Calculated properties

| compound | functional | remark | energy barrier for hops parallel to the step, at its lower edge [eV] | energy barrier for an adatom at the upper step edge to descend by exchange with a step-edge atom [eV] |
|---|---|---|---|---|
| single Nb adatom at a square-microfacet (A-type) step on the Al(111) surface | DFT-PBEsol | the same calculation in r2SCAN+rVV10 missed its lab check on barriers; the adatom is metastable, as it's lower once it enters or rearranges the surface; functionals disagree on its spin | 0.401 | 0.058 |